| formula | symmetry | theory | remark | energy relative to the composition-weighted average of K3MoSe4 and Rb3MoSe4 in their I-43m forms [meV per atom] |
|---|---|---|---|---|
| Rb5KMo2Se8 | P-42m | MACE-MPA-0 (machine-learned potential) | doubtful: the cell and its end members may not have kept one structure | 0.575 |